DFT results

Within DD-RSH-CAM, Cl1 La1 Se1 (Pmmn, #59) is found to have a calculated smallest direct gap of 3.962 eV. Ba2 Ge1 O6 Si1 (P2<sub>1</sub>, #4) was studied in evGW0@PBEsol, where its calculated smallest direct gap equals 6.773 eV. Zn5S4Te (P3m1) (-1% uniaxial strain along [1-100]) was studied in HSE12s, where its calculated smallest direct gap equals 1.071 eV, its energy relative to the unstrained cell equals 0.594 meV/atom and its uniaxial stress, positive in tension equals -0.875 GPa. Within HSE06, Cs4KCuO2Se (P4/mmm) is found to have a calculated smallest direct gap of 2.087 eV.